Computed values

PBEsol gives a thin (110)-oriented layer of SrCd (around 11 Å in thickness) an a-axis length of 3.978 Å, a unit cell dimension b of 5.626 Å, a mean nearest-neighbour (NN) spacing of 3.335 Å and a thickness between the outermost atoms of 8.595 Å.